diamond cubic elemental silicon, Al substitutional next to a Zn substitutional, charge 0, spin 1/2, about Cs symmetry, nucleus: Si with 4 Si at 2.35 to 2.36 Å, 3.8 Å from the atom with the most spin, mean of 2 alike
functional: r²SCAN on HSE06 geometries
remark: the cell is far too small for this state; the isotropic part lacks core polarization
A_iso(²⁹Si): -7.30 MHz
anisotropic ²⁹Si hyperfine constant b (A∥ = a + 2b): -3.24 MHz

4H-carborundum, substitutional P on the Si site next to interstitial H, 4H polytype, charge +1, spin 1/2, on the hexagonal site of Si, about C3v symmetry, nucleus: Si with 4 C at 1.87 to 1.92 Å, 3.15 Å from the atom with the most spin, mean of 6 alike
functional: HSE06
remark: this charge is never the stable one; the isotropic part lacks core polarization
A_iso(²⁹Si): -7.93 MHz
anisotropic ²⁹Si hyperfine constant b (A∥ = a + 2b): -1.47 MHz

beta-Si3N4 [P63/m], C on N's site next to a vacancy of N, charge +1, spin 1/2, on the N site with 3 Si at a mean 1.74 Å and the N site with 3 Si at a mean 1.74 Å, about C1 symmetry, nucleus: Si with 2 N at 1.74 Å and 1 C at 1.85 Å, 1.85 Å from the atom with the most spin
functional: r²SCAN on HSE06 geometries
remark: this charge is never the stable one; the isotropic part lacks core polarization
A_iso(²⁹Si): 34.4 MHz
anisotropic ²⁹Si hyperfine constant b (A∥ = a + 2b): 1.20 MHz

low quartz (silicon(IV) oxide), substitutional Fe on the Si site, charge 0, spin 2, about C2 symmetry, nucleus: Si with 4 O at 1.60 to 1.62 Å, 3.2 Å from the atom with the most spin, mean of 2 alike
functional: PBEsol on HSE06 geometries
remark: the isotropic part lacks core polarization
A_iso(²⁹Si): -10.6 MHz
anisotropic ²⁹Si hyperfine constant b (A∥ = a + 2b): -1.08 MHz